Computed values

According to DFT-r2SCAN, the (001) surface of Sc2S3 [Fddd] (10.9 Å film) has an E_vac − E_CBM of 4.01 eV.

According to DFT-PBEsol, the (110) face of Li₄UO₅ (lithium uranium oxide) [No. 87] (d_slab = 18.9 Å) has an E_vac − E_CBM of 3.39 eV.

According to BLYP, the (11-20) surface of ZrHgS2 [R-3m] (5.4 Å film) has an E_vac − E_CBM of 3.98 eV.

According to DFT-r2SCAN, the (100) face of calcium hafnium sulfide (CaHfS₃) [No. 62] (d_slab = 3.5 Å) has an E_vac − E_CBM of 4.63 eV.

According to HISS, the (112̄0) face of ScCuSe₂ (scandium copper selenide) [No. 156] (d_slab = 3.9 Å) has an E_vac − E_CBM of 3.46 eV.

At the DFT-HSE06 level, a sheet of ScBr3 shows an E_vac − E_CBM of 3.62 eV.

At the DFT-r2SCAN level, the (001) face of silver metaborate (AgBO₂) [No. 15] (d_slab = 11.4 Å) shows an E_vac − E_CBM of 4.41 eV.

According to DFT-PBEsol, the (100) surface of CaTl2Br4 [C2/m] (12.2 Å film) has an E_vac − E_CBM of 2.93 eV.

At the HISS level, Zn₃Mg₂SSe₄ (010) [No. 44] (d_slab = 8.1 Å) shows an E_vac − E_CBM of 3.30 eV.

At the HSE06+D3 level, an atomically thin sheet of AgScP₂Se₆ [No. 163] (layer count 3) (remark: doubtful: the cell may not be fully relaxed) shows an E_vac − E_CBM of 3.72 eV.

At the DFT-PBEsol level, the (010) surface of CaLa2HfO6 [P21/c] (6.0 Å film) shows an E_vac − E_CBM of 1.99 eV.

At the DFT (LDA) level, the (0001) surface of Ca3InN3 [P63/m] (7.5 Å film) shows an E_vac − E_CBM of 3.53 eV.

At the DFT-r2SCAN level, the (010) face of MgAgInSe₃ (magnesium silver indium selenide) [No. 8] (d_slab = 6.4 Å) shows an E_vac − E_CBM of 4.07 eV.

At the rev-vdW-DF2 level, a sheet of SnZnSSe [R3m] (3 layers) (remark: doubtful) shows an E_vac − E_CBM of 4.19 eV.

At the HSE12s level, a thin (001)-oriented layer of CdHfF₆ (cadmium hafnium fluoride) (approximately 8 Å thick, with Cl on the outermost F sites) shows an E_vac − E_CBM of 3.98 eV.

At the r2SCAN+D4 level, the (001) face of BaAgInP₂ (barium silver indium phosphide) [No. 12] (d_slab = 9.1 Å) shows an E_vac − E_CBM of 2.27 eV.

According to r2SCAN+D3(BJ)+SOC, the (100) surface of perovskite SrHfS3 [Pnma] (3.5 Å film) has an E_vac − E_CBM of 4.51 eV.

According to DFT-PBEsol, CsHSe (010) [No. 11] (d_slab = 11.1 Å) has an E_vac − E_CBM of 1.59 eV.

According to vdW-DF2, Pb₆S₂SeTe₃ (010) [No. 12] (d_slab = 13.2 Å) has an E_vac − E_CBM of 4.09 eV.

At the DFT-r2SCAN level, the (100) face of BaNiAuP (barium nickel gold phosphide) [No. 129] (d_slab = 3.9 Å) shows an E_vac − E_CBM of 4.27 eV.

At the DFT-PBEsol level, ordered Ge₀.₂₅Si₀.₇₅ (001) [No. 59] (slab thickness 10.9 Å, H-passivated) shows an E_vac − E_CBM of 3.82 eV.

At the r2SCAN+D3(BJ)-ATM+SOC level, Rb₅H₃Cl₂ (100) [No. 12] (d_slab = 18.7 Å) shows an E_vac − E_CBM of 0.32 eV.

According to DFT-PBEsol, the (010) face of RbTlAu₂I₄ (rubidium thallium gold iodide) [No. 23] (d_slab = 8.5 Å) has an E_vac − E_CBM of 3.18 eV.

According to DFT-PBEsol, RbBS₃ (001) [No. 14] (d_slab = 5.6 Å) has an E_vac − E_CBM of 2.65 eV.